Computed values

- amorphous Hf0.59Zr0.21Y0.2O1.9: r2SCAN+rVV10 (remark: a learned potential made the glass) density ρ 7.821 g/cm3, Young's modulus of elasticity 142.652 GPa, average cation CN 6.529, mean bond length 2.159 Å, per-atom formation energy -3.757 eV atom⁻¹